DFT results

With r2SCAN, we obtain for Zr2NbRh (No. 123) (keeping the Zr2NbAu lattice) a resistivity times mean free path, ρλ (in the basal plane) of 8.124 10⁻¹⁶ Ω m² and a resistivity times mean free path, ρλ (along c) of 12.08 10⁻¹⁶ Ω m². With vdW-DF2, we obtain for IrPd (R-3m) a resistivity times mean free path, ρλ (in the basal plane) of 5.017 10⁻¹⁶ Ω m² and a resistivity times mean free path, ρλ (along c) of 4.829 10⁻¹⁶ Ω m². Calculations on PtLi2In (No. 123) (keeping the PtAu2In lattice) with r2SCAN yield a resistivity times mean free path, ρλ (in the basal plane) of 10.84 10⁻¹⁶ Ω m² and a resistivity times mean free path, ρλ (along c) of 13.14 10⁻¹⁶ Ω m². With PBEsol, we obtain for Sc2N (No. 186) a resistivity times mean free path, ρλ (in the basal plane) of 12.79 10⁻¹⁶ Ω m², a resistivity times mean free path, ρλ (along c) of 23.41 10⁻¹⁶ Ω m², a Poisson's ratio (Hill average) of 0.276, a longitudinal speed of sound in a polycrystal of 6.968 km/s, a transverse speed of sound in a polycrystal of 3.876 km/s and an elastic Debye temperature of 513.7 K. With r2SCAN, we obtain for alpha-W2C (No. 164) a resistivity times mean free path, ρλ (in the basal plane) of 8.269 10⁻¹⁶ Ω m² and a resistivity times mean free path, ρλ (along c) of 5.835 10⁻¹⁶ Ω m². Calculations on TaRu (P4/nmm) (on the lattice of VRu) with r2SCAN yield a resistivity times mean free path, ρλ (in the basal plane) of 7.304 10⁻¹⁶ Ω m² and a resistivity times mean free path, ρλ (along c) of 13.06 10⁻¹⁶ Ω m². With PBEsol, we obtain for PdAuCu (No. 107) (keeping the PdAuAg lattice) a resistivity times mean free path, ρλ (in the basal plane) of 8.458 10⁻¹⁶ Ω m² and a resistivity times mean free path, ρλ (along c) of 11.03 10⁻¹⁶ Ω m². With PBEsol, we obtain for HfZrNbN2 (No. 160) a resistivity times mean free path, ρλ (in the basal plane) of 18.29 10⁻¹⁶ Ω m², a resistivity times mean free path, ρλ (along c) of 8.273 10⁻¹⁶ Ω m², a Poisson's ratio (Hill average) of 0.266, a longitudinal speed of sound in a polycrystal of 6.526 km/s, a transverse speed of sound in a polycrystal of 3.688 km/s and an elastic Debye temperature of 516.0 K. With r2SCAN+D3(BJ), we obtain for TaAgAl (No. 107) (keeping the TaPtAl lattice) a resistivity times mean free path, ρλ (in the basal plane) of 11.10 10⁻¹⁶ Ω m² and a resistivity times mean free path, ρλ (along c) of 29.03 10⁻¹⁶ Ω m². Calculations on YRu2GaSi (No. 107) with PBEsol yield a resistivity times mean free path, ρλ (in the basal plane) of 17.96 10⁻¹⁶ Ω m², a resistivity times mean free path, ρλ (along c) of 84.82 10⁻¹⁶ Ω m², a Poisson's ratio (Hill average) of 0.352, a longitudinal speed of sound in a polycrystal of 5.193 km/s, a transverse speed of sound in a polycrystal of 2.481 km/s and an elastic Debye temperature of 323.8 K. Calculations on BaY (No. 187) with r2SCAN yield a resistivity times mean free path, ρλ (in the basal plane) of 15.99 10⁻¹⁶ Ω m² and a resistivity times mean free path, ρλ (along c) of 18.63 10⁻¹⁶ Ω m². With r2SCAN, we obtain for AgIrZn2 (I-4m2) (on the lattice of MgIrZn2) a resistivity times mean free path, ρλ (in the basal plane) of 12.52 10⁻¹⁶ Ω m² and a resistivity times mean free path, ρλ (along c) of 7.836 10⁻¹⁶ Ω m². With OFR2, we obtain for face-centered cubic Au (+3% axial strain in the [001] direction) a resistivity times mean free path, ρλ (in the basal plane) of 8.465 10⁻¹⁶ Ω m², a resistivity times mean free path, ρλ (along c) of 8.339 10⁻¹⁶ Ω m² and a uniaxial stress, positive in tension of 1.326 GPa. Calculations on bcc Mo (+1.6% biaxial strain parallel to (111)) with OFR2 yield a resistivity times mean free path, ρλ (in the basal plane) of 6.167 10⁻¹⁶ Ω m², a resistivity times mean free path, ρλ (along c) of 6.191 10⁻¹⁶ Ω m² and a mean in-plane stress, positive in tension of 6.725 GPa. Calculations on BaSrCuZn (No. 160) with PBEsol yield a resistivity times mean free path, ρλ (in the basal plane) of 15.70 10⁻¹⁶ Ω m², a resistivity times mean free path, ρλ (along c) of 24.39 10⁻¹⁶ Ω m², a Poisson's ratio (Hill average) of 0.313, a longitudinal speed of sound in a polycrystal of 2.625 km/s, a transverse speed of sound in a polycrystal of 1.371 km/s and an elastic Debye temperature of 141.9 K. With r2SCAN, we obtain for NiGe (P4/nmm) a resistivity times mean free path, ρλ (in the basal plane) of 14.61 10⁻¹⁶ Ω m² and a resistivity times mean free path, ρλ (along c) of 11.32 10⁻¹⁶ Ω m². With r2SCAN, we obtain for BaRhZn2 (R3m) (on the lattice of BaRhCu2) a resistivity times mean free path, ρλ (in the basal plane) of 16.95 10⁻¹⁶ Ω m² and a resistivity times mean free path, ρλ (along c) of 38.13 10⁻¹⁶ Ω m². Calculations on Au3Zn (No. 139) with r2SCAN yield a resistivity times mean free path, ρλ (in the basal plane) of 9.523 10⁻¹⁶ Ω m² and a resistivity times mean free path, ρλ (along c) of 8.111 10⁻¹⁶ Ω m². With PBEsol, we obtain for WGeSi (No. 123) a resistivity times mean free path, ρλ (in the basal plane) of 46.47 10⁻¹⁶ Ω m², a resistivity times mean free path, ρλ (along c) of 28.57 10⁻¹⁶ Ω m², a Poisson's ratio (Hill average) of 0.183, a longitudinal speed of sound in a polycrystal of 6.268 km/s, a transverse speed of sound in a polycrystal of 3.905 km/s and an elastic Debye temperature of 530.0 K. With PBEsol, we obtain for Lu2N (No. 164) (keeping the Y2N lattice) a resistivity times mean free path, ρλ (in the basal plane) of 12.29 10⁻¹⁶ Ω m² and a resistivity times mean free path, ρλ (along c) of 18.63 10⁻¹⁶ Ω m². With r2SCAN, we obtain for Au2NiSn (No. 123) a resistivity times mean free path, ρλ (in the basal plane) of 9.409 10⁻¹⁶ Ω m² and a resistivity times mean free path, ρλ (along c) of 9.425 10⁻¹⁶ Ω m². Calculations on NbRuAl2 (No. 123) with r2SCAN yield a resistivity times mean free path, ρλ (in the basal plane) of 9.267 10⁻¹⁶ Ω m² and a resistivity times mean free path, ρλ (along c) of 10.79 10⁻¹⁶ Ω m². Calculations on BaAgCu (P-6m2) with r2SCAN yield a resistivity times mean free path, ρλ (in the basal plane) of 18.99 10⁻¹⁶ Ω m² and a resistivity times mean free path, ρλ (along c) of 30.72 10⁻¹⁶ Ω m². Calculations on NiRh2Zn3 (No. 123) with PBEsol yield a resistivity times mean free path, ρλ (in the basal plane) of 8.901 10⁻¹⁶ Ω m², a resistivity times mean free path, ρλ (along c) of 13.58 10⁻¹⁶ Ω m², a Poisson's ratio (Hill average) of 0.318, a longitudinal speed of sound in a polycrystal of 5.399 km/s, a transverse speed of sound in a polycrystal of 2.788 km/s and an elastic Debye temperature of 399.4 K. Calculations on TaAu3 (No. 123) with r2SCAN yield a resistivity times mean free path, ρλ (in the basal plane) of 7.729 10⁻¹⁶ Ω m² and a resistivity times mean free path, ρλ (along c) of 13.74 10⁻¹⁶ Ω m². Calculations on LaYS2 (R-3m) with PBEsol yield a resistivity times mean free path, ρλ (in the basal plane) of 12.16 10⁻¹⁶ Ω m² and a resistivity times mean free path, ρλ (along c) of 10.65 10⁻¹⁶ Ω m². Calculations on MoAlB4 (No. 191) with PBEsol yield a resistivity times mean free path, ρλ (in the basal plane) of 8.653 10⁻¹⁶ Ω m², a resistivity times mean free path, ρλ (along c) of 8.329 10⁻¹⁶ Ω m², a Poisson's ratio (Hill average) of 0.251, a longitudinal speed of sound in a polycrystal of 8.951 km/s, a transverse speed of sound in a polycrystal of 5.164 km/s and an elastic Debye temperature of 835.3 K. Calculations on PtAs (No. 164) with r2SCAN yield a resistivity times mean free path, ρλ (in the basal plane) of 9.426 10⁻¹⁶ Ω m² and a resistivity times mean free path, ρλ (along c) of 14.95 10⁻¹⁶ Ω m². With r2SCAN, we obtain for PtAu2In (No. 119) a resistivity times mean free path, ρλ (in the basal plane) of 14.28 10⁻¹⁶ Ω m² and a resistivity times mean free path, ρλ (along c) of 7.897 10⁻¹⁶ Ω m². With r2SCAN, we obtain for Ir3Zn (No. 123) a resistivity times mean free path, ρλ (in the basal plane) of 6.252 10⁻¹⁶ Ω m² and a resistivity times mean free path, ρλ (along c) of 9.309 10⁻¹⁶ Ω m². With rSCAN, we obtain for fcc Pd (-0.8% axial strain in the [111] direction) a resistivity times mean free path, ρλ (in the basal plane) of 4.560 10⁻¹⁶ Ω m², a resistivity times mean free path, ρλ (along c) of 4.170 10⁻¹⁶ Ω m², an energy relative to the unstrained cell of 0.508 meV/atom and a uniaxial stress, positive in tension of -1.419 GPa. With PBEsol, we obtain for Si3C (No. 156) a resistivity times mean free path, ρλ (in the basal plane) of 15.21 10⁻¹⁶ Ω m² and a resistivity times mean free path, ρλ (along c) of 36.19 10⁻¹⁶ Ω m².